Computed values

At the scalar-relativistic r²SCAN level, an isolated pair of neutral Br and Pd atoms (lowest electronic state found) shows a highest occupied molecular orbital energy at a separation of 0.3 Å of -3.04 eV, a highest occupied molecular orbital energy at a separation of 0.35 Å of -2.18 eV, a highest occupied molecular orbital energy at a separation of 0.4 Å of -3.85 eV, a highest occupied molecular orbital energy at a separation of 0.45 Å of -2.18 eV, a highest occupied molecular orbital energy at a separation of 0.5 Å of -2.25 eV and a highest occupied molecular orbital energy at a separation of 0.6 Å of -2.57 eV.
At the r²SCAN ΔSCF on r²SCAN+rVV10 geometries level, a Hf atom (bonded to 4 Cl, and to 2 O of the surface) of intact adsorbed HfCl4 on (OH + H)/Si(100)-(2×1) (one pair per dimer, all OH on one side of the row) (coverage 0.85 per nm²) (remark: not checked against measurements; less sure for a transition metal in a compound) shows a Hf 4f7/2 initial-state shift vs. Hf bound to 4 Cl in HfCl₄(g) of -1.13 eV.
According to r²SCAN+rVV10, a shorted FeCAP made of (001)-oriented Pca21 HfO₂ and V(110) electrodes (8 cation planes thick, bcc V strained to fit the film, abrupt single-domain model, polarization counted from cubic fluorite, planes counted from the interface that the polarization points away from) (remark: not checked against measurements) has a cation ⟨q_Bader⟩ in cation layer 7 of 2.64 e and a cation ⟨q_Bader⟩ in cation layer 8 of 2.04 e.
At the transition-state theory on optB88-vdW//r²SCAN+rVV10 level, MoCl5 adsorbed on a full inhibitor layer of ethanol (bound by EtOH + OH* → C2H5O* + H2O; 4.7 per nm²) on a-Ta₂O₅ with an OH site density of 4.7 sites/nm² (1.27 nm² cell) (remark: not checked against measurements; it binds more strongly between the inhibitors; one patch of a glass that a learned potential made; rates may be too high at low temperature; the slab has a lower form; with estimated vibrations) shows a log10 of the molecular desorption rate constant in s⁻¹ at 250 °C of 11.2, a log10 of the molecular desorption rate constant in s⁻¹ at 400 °C of 12.4 and a log10 of the molecular desorption rate constant in s⁻¹ at 550 °C of 13.2.
At the r²SCAN+rVV10 level, ZrO₂:(In,Ta) in the polar Pca2₁ phase, on 12.5% and 12.5% of cation sites respectively (stress-free, one quasi-random Zr24In4Ta4O64 cell, uniform polarization reversal through the tetragonal structure) shows a V‡ per cation site of 33.94 Å³ and a computed band gap (at the transition state) of 4.17 eV.
At the PBEsol on rescaled r²SCAN geometries level, the interstitial-substitutional H-P pair (P on the Cu site) in Cu (copper) (Fm3̄m, #225) (108-site supercell, 3.16 Å apart, sharing 3 host neighbours, H beside 6 Cu) (remark: not checked against measurements) shows an Eb (positive if bound) of -0.022 eV.
At the DFT-HSE06 level, C on Si's site near the interface of nitrided SiO2 on 4H-SiC(11-20) (3.7 Å into the 4H-SiC from interface 2, at a site bonded to 4 C) (remark: one site in one model; this method missed its lab check) shows an effective electron correlation energy, U_eff, of the defect in charge state 0 of 3.40 eV and an effective electron correlation energy, U_eff, of the defect in charge state -1 of 0.06 eV.
According to transition-state theory with Eckart tunneling on PBE0-D3(BJ)//ωB97X-D3(BJ), the vapor-phase ligand metathesis of TiBr₄ with BCl₃ giving TiBr₃Cl and BBrCl₂ (remark: not checked against measurements) has a log₁₀ of the rate coefficient in cm³ molecule⁻¹ s⁻¹ at 100 °C in the high-pressure limit of -20.4, a log₁₀ of the rate coefficient in cm³ molecule⁻¹ s⁻¹ at 200 °C in the high-pressure limit of -19.0, a log₁₀ of the rate coefficient in cm³ molecule⁻¹ s⁻¹ at 300 °C in the high-pressure limit of -18.2 and a log₁₀ of the rate coefficient in cm³ molecule⁻¹ s⁻¹ at 400 °C in the high-pressure limit of -17.5.
According to LAK on r²SCAN geometries, a Zn atom (bonded to 4 O; 3.03 Å from the defect) at an O vacancy holding two H (charge +2; as one H on metal and a hydroxyl; the missing O was bonded to 1 In and 2 Ga; nearest metals Ga at 1.6 Å, Ga at 2.0 Å, In at 2.6 Å, Ga at 3.2 Å and Ga at 3.3 Å) in amorphous phase of In-Ga-Zn-O with 1:4:1 cation stoichiometry (remark: such values missed their lab check; a learned potential made the glass) has a ⁶⁷Zn quadrupole coupling constant (C_Q) of 31.4 MHz.
At the DFT-r2SCAN level, oxygen interstitial (O_i) in a-In-Ga-Zn-O with In:Ga:Zn = 1:3:6 (at a site where it rests at charge 0 as a peroxide ion, with O bonded to Zn at 1.96 Å, Zn at 1.98 Å, and O bonded to Zn at 2.01 Å, Zn at 2.07 Å) (remark: a learned potential made the glass; not checked against measurements, and a related check on crystals missed; a single hole may be bound too weakly; one site in one model) shows an E_CBM - E(1−/2−) of 0.88 eV and an E(1−/2−) - E_VBM of 0.67 eV.
According to DFT-r2SCAN, Si migration by the interstitial mechanism in zinc-blende GaP (F-43m) (path: the lowest for long-range travel, charge +2) (remark: a rival form or path lies close; not checked against measurements) has an activation energy for migration under hydrostatic strain, volume change -1.5% of 0.999 eV, an activation energy for migration under hydrostatic strain, volume change +1.5% of 1.013 eV, a migration energy at -2% biaxial strain in the (001) plane for the most favorable orientation of 0.920 eV, a migration energy at +2% biaxial strain in the (001) plane for the most favorable orientation of 0.981 eV, an Em under [110] uniaxial stress at -1% strain (most favourable orientation) of 0.929 eV and an Em under [110] uniaxial stress at +1% strain (most favourable orientation) of 0.915 eV.
At the DFT-r2SCAN level, the intrinsic I2 fault on the (0001) plane in Zr (zirconium) (P6₃/mmc, #194) (remark: rough) shows a normal displacement across the fault (positive for expansion) of 0.04 Å.